| Crystal | Space group | System | Functional | Remark | Result |
|---|---|---|---|---|---|
| B2NAs | P-4m2 | (110) plane strained biaxially by +1% | r2SCAN | - | strain-induced change in total energy 2.678 meV per atom; average of the two in-plane principal stresses (tension taken as positive) 4.667 GPa |
| Cs2LiSbBr6 | Amm2 | shear strain of +2.25% between the [001] and [100] directions | PET-MAD-S 1.6 (machine-learned potential) | - | strain-induced change in total energy 0.311 meV per atom; shear stress 0.157 GPa |
| Cd8SSe4Te3 | P3m1 | (0001) plane strained biaxially by -0.5% | PET-OMAD-S (machine-learned potential) | - | strain-induced change in total energy 0.361 meV per atom; average of the two in-plane principal stresses (tension taken as positive) -0.388 GPa |
| ZrPtS4 | P2/m | -3% biaxial strain in the (100) plane | LDA | - | strain-induced change in total energy 17.37 meV per atom; average of the two in-plane principal stresses (tension taken as positive) -5.098 GPa |
| tetragonal Sr2MgWO6 | - | (001) plane strained biaxially by -2% | r2SCAN | - | strain-induced change in total energy 8.064 meV per atom; average of the two in-plane principal stresses (tension taken as positive) -5.363 GPa |
| HfO2 | P42/nmc | +2% uniaxial strain along [001] | revTPSS | - | strain-induced change in total energy 3.855 meV per atom; longitudinal stress in uniaxial tension (+) or compression (−) 5.792 GPa |
| TiGeO4 | Cmmm | (100) plane strained biaxially by +1% | PBE | - | strain-induced change in total energy 3.087 meV per atom; average of the two in-plane principal stresses (tension taken as positive) 5.132 GPa |
| In2TeS | Ima2 | (001) plane strained biaxially by -1.2% | PET-MAD-S 1.6 (machine-learned potential) | - | strain-induced change in total energy 1.150 meV per atom; average of the two in-plane principal stresses (tension taken as positive) -0.516 GPa |
| TiTa7Al2C6 | P3m1 | (0001) plane strained biaxially by -1.5%, remaining dimensions unchanged | PET-OMAD-S (machine-learned potential) | - | strain-induced change in total energy 9.303 meV per atom; average of the two in-plane principal stresses (tension taken as positive) -8.218 GPa |
| bct Sn | I4/mmm | +1.2% biaxial strain in the (110) plane | PBEsol | doubtful | strain-induced change in total energy 1.425 meV per atom |
| Zr2OsCu | P4/mmm | +1.6% strain applied along the [110] axis | SevenNet-l3i5 (machine-learned potential) | - | strain-induced change in total energy 1.593 meV per atom; longitudinal stress in uniaxial tension (+) or compression (−) 1.788 GPa |
| In3GaP2As2 | Cm | -0.5% strain applied along the [010] axis | r2SCAN | - | strain-induced change in total energy 0.197 meV per atom; longitudinal stress in uniaxial tension (+) or compression (−) -0.471 GPa |
| ZnHgS2 | P-4m2 | +0.75% uniaxial strain along [100] | PBEsol | - | strain-induced change in total energy 0.211 meV per atom; longitudinal stress in uniaxial tension (+) or compression (−) 0.500 GPa |
| Ge5Si3 | P3m1 | -1.2% strain applied along the [0001] axis | r2SCAN | - | strain-induced change in total energy 1.879 meV per atom; longitudinal stress in uniaxial tension (+) or compression (−) -2.244 GPa |
| In2GaAs2Sb | Cm | +1.6% biaxial strain in the (100) plane | r2SCAN | - | strain-induced change in total energy 4.978 meV per atom; average of the two in-plane principal stresses (tension taken as positive) 1.738 GPa |
| BaFe2S4 | I4/m | -1% strain applied along the [001] axis | MACE-MPA-0 (machine-learned potential) | - | strain-induced change in total energy 0.655 meV per atom; longitudinal stress in uniaxial tension (+) or compression (−) -1.041 GPa |